First-principles data

With r2SCAN with HSE06 band edges, we obtain for a hydrogen interstitial defect (H_i) in alpha-strontium metasilicate [C2/c] (in the growth regime where the defect forms most readily) a formation energy with Fermi level at valence band top (charge +1) of -2.07 eV, a formation energy with Fermi level at valence band top (charge 0) of 2.92 eV and a formation energy with Fermi level at valence band top (charge -1) of 6.45 eV.
Calculations on the (11-20) surface of 2H-silver cobalt oxide [P63/mmc] (top layer AgCoO2, then AgCoO2) with r2SCAN+U yield a filled surface states above valence top of 0.22 eV, an empty surface states below conduction bottom of 0.33 eV and a tensile surface stress averaged over directions of 0.6 N/m.
With r²SCAN, we obtain for the (112) surface of Cl4GdLi [I41/a] (top layer Cl, then 2 Cl) an outer atoms move out from slab middle (Cl) of 0.00 Å.
With r2SCAN+rVV10, we obtain for RhHfTe4 [P2/m] a states at Fermi level with spin-orbit coupling of 0.39 per eV per atom.
Calculations on I4InV [C2/m] with r2SCAN+U+rVV10 yield a site moments (In) of -0.19 μB and a site moments (V) of 2.64 μB.
Calculations on the (100) surface of Cu3La4MoO12 [P21/m] (top layer 4 O, then 2 Cu) with r²SCAN yield a calculated gap at face of 0.73 eV.
Calculations on the vacancy-silicon pair (V_Ga–Si_Ga) in CuAu-I ordered As2GaIn [P-4m2] (ordered alloy) with HSE06 (remark: Si_Ga–v_Ga(-2) can rearrange into a lower defect; Si_Ga–v_Ga can rearrange into a lower defect; shallow levels aren't counted) yield a lowest stable charge of -2 e.
With r2SCAN+U, we obtain for the (010) surface of Fe4Mn3O24V6 [P-1] (top layer O (out of FeO3), then FeO2 (out of FeO3) and V) a calculated gap at face of 1.44 eV.